Simulation summary

| compound | case | functional | density of states within about 0.2 eV of the Fermi level [states/eV per atom] | energy relative to the unstrained cell [meV/atom] | uniaxial stress, positive in tension [GPa] |
|---|---|---|---|---|---|
| NiAs-type scandium monotelluride | +1% uniaxial strain along [1-100] | HISS | 0.443 | 0.519 | 0.696 |